A surface Al atom (bonded to 2 Ni and Al, and to 2 F and Cl of the adsorbate; 1.5 Å above the adsorbate-free surface's top heavy atom) beside reacted ClF3 (split into Cl (on Al and Ni) and 3 × F (on Al)) on pristine NiAl(110) (coverage = 1.08/nm2) was studied in RPBE ΔSCF on r2SCAN+rVV10 geometries (remark: its lab check passed, but had no case like this; its calibration, in a metal, may not carry over; other products may be lower), where its binding energy of the Al 2p3/2 photoemission line (zero at the Fermi level, calibrated using one measured line) equals 73.62 eV.
A surface Al atom (bonded to 5 O, and to P of the adsorbate; 2.0 Å below the adsorbate-free surface's top heavy atom) beside intact adsorbed PH3 on amorphous Al2O3 with 7.2 OH per nm² (coverage 0.90 per nm²) was studied in r2SCAN ΔSCF on r2SCAN+rVV10 geometries (remark: its lab check passed, but had no case like this; one small patch, and a learned potential made the glass; the surface is metastable, as it has a lower form; its calibration, in a metal, may not carry over), where its Al 2p3/2 binding energy (referenced to the vacuum level of the adsorbate-free surface, calibrated to one measured line) equals 79.84 eV.